[r2SCAN] PdAuSe₄ (space group P2/m, #10): shear modulus = 20.7 GPa, Young's modulus = 52.1 GPa, Poisson ratio = 0.26, density = 7.56 g/cm³, hydrostatic bulk modulus = 30.9 GPa, universal anisotropy index = 1.9
[r2SCAN] scheelite-type NaIO4 (space group I41/a): shear modulus = 18.2 GPa, Young's modulus = 46.4 GPa, Poisson ratio = 0.27, density = 4.24 g/cm³, hydrostatic bulk modulus = 34.0 GPa, universal anisotropy index = 0.13; vs experiment: density = 4174 kg/m³ (tetragonal, 298 K)